First-principles data

formula  case  functional  remark  shortest Mg–O bond length [angstrom]  maximum Mg–O bond length [angstrom]  closest Mg–F contact distance to the adsorbate [angstrom]  Mg-F bond length to adsorbate (max) [angstrom]
clean (100)-oriented MgO surface  surface Mg atom (bonded to 4 O, and to 2 F of the adsorbate; level with the adsorbate-free surface's top heavy atom) beside the adsorbed product of the step WF6 → WF5* + F*, 0.71 nm⁻² coverage  r2SCAN+rVV10  the product may have lower forms  2.00  2.16  1.91  2.32